First-principles data

CaScCu2Ga2 in P-3m1, No. 164 was studied in TASK, where its density of states within about 0.2 eV of the Fermi level equals 0.374 states/eV per atom.

Within r²SCAN, a neutral Ga vacancy defect in PdGaO2 in P6_3/mmc, No. 194 (32-atom cell) is found to have a density of states within about 0.4 eV of the Fermi level of 0.446 states/eV per atom.

RuCo3Cu4Au in Imm2, No. 44 was studied in r²SCAN, where its net magnetic moment equals 0.83 μB per atom.

A substitutional Sb impurity at the Sn site in SnSi5C6 in P-4m2, No. 115 (1 in 4) was studied in PET-OMAD-S (machine-learned potential), where its substitution energy equals 0.61 eV.

Within r²SCAN, a neutral Rh vacancy defect (site 1 of 4) in MgY3Rh8 in Cm, No. 8 (36-atom cell) is found to have a density of states within about 0.4 eV of the Fermi level of 0.733 states/eV per atom.

Within r²SCAN+SOC, RhAl8 in I4/mmm, No. 139 is found to have a density of states within about 0.2 eV of the Fermi level of 0.452 states/eV per atom.

BaSr2TeS2 in Cc, No. 9 was studied in GAM, where its formation energy equals -1.64 eV per atom.

Within EAM (force field), Fe5Pt2PdNi2 in Pmmm, No. 47 is found to have a volume of 12.2 Å³ per atom.

A substitutional Ba impurity at the Sr site (next to 10 Ag and 8 Zn) in Sr2Ag5Zn5 in Pmmm, No. 47 (1 in 4) was studied in HSE, where its density of states within about 0.4 eV of the Fermi level equals 0.383 states/eV per atom.

Within PBEsol+D3(BJ), MgB2C2 (001) in Pnnm, No. 58 (5.5 Å film) is found to have an electron affinity of 3.85 eV.

Within MACE-MPA-0 (machine-learned potential), a neutral Si vacancy defect (site 3 of 3) in Si4GeSn3 in Pmm2, No. 25 (32-atom cell, from the pure elements) is found to have a formation energy of 0.91 eV.

Within GGA-PBEsol, SrAl2Te4 (100) in I422, No. 97 (16.4 Å film) is found to have an electron affinity of 3.84 eV.